DFT results

r2SCAN run on monoclinic HfO2 (space group P21/c), Si on Hf's site, net spin 0 μB at charge 0 and 1 μB at charge -1, in a metastable form at charge 0 (remark: one vibration describes it poorly; from an extrapolated curve; such barriers missed their lab check, and real ones can be far lower) finished: classical capture barrier from the configuration-coordinate curves (electron capture at charge 0) = 0.44 eV, Marcus capture barrier (electron capture at charge 0) = 0.22 eV